Computed values

| Crystal | Space group | Case | Functional | Remark | Fermi velocity averaged over the Fermi surface [×10⁵ m/s] |
|---|---|---|---|---|---|
| ScCoB4 | Pbam | r2SCAN structure, axes c < a < b | DFT-r2SCAN | - | 3.11 |
| Heusler Ni2HfAl | Fm-3m, cubic | r2SCAN structure | LAK | - | 4.20 |
| RbAg5Se3 | P4/nbm, tetragonal | r2SCAN structure | DFT-HSE06 | its Fermi surface is small, so slight doping could change this greatly | 3.87 |
| Ca5Ir | Pnma, orthorhombic | r2SCAN structure, axes c < a < b | DFT-HSE06 | - | 4.64 |
| C40 TaSi2 | - | r2SCAN structure | LAK | - | 5.59 |
| Pt5Al3 | Pbam, orthorhombic | r2SCAN structure, axes c < a < b | DFT-PBEsol | - | 5.35 |
| Zr2Si | I4/mcm, tetragonal | r2SCAN structure | DFT-r2SCAN | - | 4.98 |
| AuTe2Cl | Cmcm, orthorhombic | r2SCAN structure, axes a < c < b | DFT-PBEsol | without dispersion, so weakly bound layers or chains may lie too far apart; its Fermi surface is small, so slight doping could change this greatly | 4.96 |
| YCuIn | P-62m, hexagonal | r2SCAN structure | LAK | - | 5.86 |
| La3In4Ge | I4/mcm, tetragonal | r2SCAN structure | DFT-HSE06 | - | 3.68 |
| Zr3O | R-3c, rhombohedral | r2SCAN structure | LAK | - | 3.42 |
| Li4RhH5 | I4/mmm, tetragonal | r2SCAN structure | DFT-PBEsol | - | 6.40 |
| ReBe2 | P6_3/mmc, hexagonal | r2SCAN structure | r2SCAN+SOC | - | 6.05 |
| inverse perovskite Sc3InC | - | r2SCAN structure | LAK | its Fermi surface is small, so slight doping could change this greatly | 2.88 |
| Sc3As2 | Pnma | r2SCAN structure, axes b < a < c | DFT-PBEsol | - | 2.01 |
| CsCl-type MgHg | - | r2SCAN structure | LAK | - | 16.2 |
| SrAs3 | C2/m, monoclinic | r2SCAN structure, axes c < b < a | DFT-HSE06 | without dispersion, so weakly bound layers or chains may lie too far apart; its Fermi surface is small, so slight doping could change this greatly; this method found a gap on its coarse mesh, which may be false | 3.63 |
| LaMgSi2 | I4_1/amd, tetragonal | r2SCAN structure | DFT-PBEsol | - | 5.78 |
| LiMgPdSb | F-43m, cubic | r2SCAN structure | DFT-PBEsol | the lattice has imaginary phonons at 295 K in one or more functionals | 6.45 |
| Ca2Ni3Ge2 | Pmma | r2SCAN structure, axes b < c < a | DFT-PBEsol | - | 3.44 |
| B2 LiHg | - | r2SCAN structure | DFT-r2SCAN | - | 13.1 |
| Ni2CuSb | Fm-3m, cubic | r2SCAN structure | DFT-r2SCAN | the lattice has imaginary phonons at 295 K in one or more functionals | 6.93 |
| LaAuCd | P-62m, hexagonal | r2SCAN structure | LAK | - | 4.29 |
| SrAu3Al2 | Pnma, orthorhombic | r2SCAN structure, axes b < c < a | r2SCAN+SOC | - | 4.30 |
| La3B2N4 | Immm, orthorhombic | r2SCAN structure, axes a < b < c | r2SCAN+SOC | - | 5.53 |
| SrAg2Ge2 | I4/mmm, tetragonal | r2SCAN structure | LAK | - | 9.10 |
| TiOsP | P-62m, hexagonal | r2SCAN structure | DFT-HSE06 | - | 3.06 |
| In | I4/mmm, tetragonal | r2SCAN structure | DFT-PBEsol | - | 16.1 |
| Rb2Zn5Sb4 | Cmcm, orthorhombic | r2SCAN structure, axes b < a < c | DFT-r2SCAN | without dispersion, so weakly bound layers or chains may lie too far apart; its Fermi surface is small, so slight doping could change this greatly; it has a gap, or nearly one, in some functional, so may be no metal | 4.69 |
| Sc3RuC4 | Immm | r2SCAN structure, axes a < b < c | DFT-r2SCAN | the lattice has imaginary phonons at 295 K in one or more functionals | 3.89 |
| A15 V3Sb | Pm-3n | r2SCAN structure | DFT-PBEsol | - | 2.30 |
| Zr9Pt11 | I4/m, tetragonal | r2SCAN structure | DFT-PBEsol | - | 2.73 |